First-principles data

P21/c HfO₂ with 6.25% Y on the cation sublattice, 1.56% compensating vacancies on the O sublattice and sequential dopant filling of adjacent (010) cation planes (indexed in the polar cell), stress-free, Hf30Y2O63 cell
functional: DFT-PBEsol
min(a_pc, b_pc, c_pc): 5.120 angstrom
pseudocubic lattice parameter b_pc, with a_pc ≤ b_pc ≤ c_pc: 5.188 angstrom
longest pseudocubic lattice parameter: 5.288 angstrom